Computed values

(0001) face of wurtzite-structure ZnO after hydroxylation, carrying 5.6 OH bridges per nm², surface Zn atom (bonded to 3 O, and to N of the adsorbate; 1.1 Å below the adsorbate-free surface's top heavy atom) beside the adsorbed product of the step O-H* + Sn(iPr)(NMe2)3 → O-Sn(iPr)(NMe2)2* + HNMe2, coverage 0.92 per nm² by PBEsol ΔSCF on r²SCAN+rVV10 geometries (remark: its lab check passed, but had no case like this; the slab has an unscreened polarization field; the slab's own field lowers the top's lines by roughly 0.2 eV against the substrate's; its calibration, in a metal, may not carry over; the product may have lower forms) → Zn 2p3/2 BE (vs. E_vac of the adsorbate-free surface, one-point calibration to experiment) 1024.09 eV
pristine Cu2O (111) facet, Zn atom (in C2H5Zn; bonded to C, and to 2 O and Cu of the surface) of reacted ZnEt2 (split into C2H5Zn (on Cu and O) and C2H5O (with O from the slab, with no bond to the surface)), coverage 0.81 per nm² by r²SCAN ΔSCF on r²SCAN+rVV10 geometries (remark: its lab check passed, but had no case like this; another termination may be more stable; the surface is metastable, as it has a lower form; includes a rearrangement of the slab; its calibration, in a metal, may not carry over; other products may be lower) → Zn 2p3/2 BE (vs. E_vac of the adsorbate-free surface, one-point calibration to experiment) 1026.99 eV